formula	symmetry	system	method	remark	result	observed
Ti4FeCo5Ga2	Amm2, orthorhombic	-	PBEsol	-	magnetization M 0.18 μB per atom	-
MoP2(010) surface	Cmc21, orthorhombic	slab thickness = 22.5 Å	PET-MAD-S 1.6 (machine-learned potential)	-	E_surf 1.36 J m-2	-
Cd2Hg3Se2Te3	Imm2, orthorhombic	-	Stillinger-Weber (force field)	-	VRH shear modulus G 18.65 GPa; Hill-averaged Young's modulus 49.28 GPa; Poisson's ratio ν_H in the Hill approximation 0.321; longitudinal sound velocity v_l (polycrystalline) 3.127 km s⁻¹; polycrystalline transverse sound velocity 1.605 km s⁻¹; Debye temperature Θ_D from the average sound velocity 169.7 K	-
InTe	R3m, rhombohedral	-	SevenNet-0+D3(BJ) (machine-learned potential)	-	formation energy per atom -0.28 eV/atom	InTe (I4/mcm): formation enthalpy = -17.2 kcal/mol (298 K)
AlBN2	R3m	neutral N vacancy (next to 1 B), 28-atom cell	LDA	-	M_tot per cell 1 μ_B; largest single-site spin moment (m_max) 0.130 μ_B	-
CuInSe2	R3m	(11-20) surface, 6.2 Å film	PBE	-	electron affinity χ 4.56 eV	CuInSe2 (I-42d): electron affinity = 4.58 eV
wurtzite CuCl(11-20) surface	P63mc, hexagonal	slab thickness = 7.7 Å	HSE06	-	VBM depth below vacuum 6.30 eV	-
Ga6P5As	Cm	neutral Ga vacancy (site 3 of 6), 36-atom cell	PBE	doubtful: the moment doesn't fit the electron count, so bands are partly filled on this k-mesh	M_tot per cell 0.532 μ_B; largest single-site spin moment (m_max) 0.056 μ_B	-
SnGeO4(100) surface	Cmmm, orthorhombic	slab thickness = 6.5 Å	PBEsol	-	electron affinity χ 6.98 eV	-
SrBaH4	P4/mmm, tetragonal	neutral antisite strontium on the barium sublattice, 24 atoms per supercell	HSE06	-	calculated maximum gap around the Fermi energy 1.653 eV; calculated occupied-unoccupied gap 1.653 eV	-
HfSnO4(100) surface	Cmmm, orthorhombic	slab thickness = 16.9 Å	HSE06@PBE	-	calculated lowest direct bandgap 3.214 eV	-
TiCrSb2	P-3m1	(10-10) surface, 7.0 Å film	PW91	-	DOS within ~0.2 eV of E_F 0.631 states/eV per atom; near-E_F spin polarization -5.78 %; largest single-site spin moment (m_max) 3.048 μ_B	-